{"formula": "ZnK2Te2", "sg": "Ibam", "case": "gap: HSE06, wavelength: 233, period: 94, width: 28, height: 141", "xc": "r2SCAN+rVV10 with the gap of HSE06, with independent particles", "233 nm refractive index (RI) of the film": 2.80, "233 nm k value of the film": 1.82}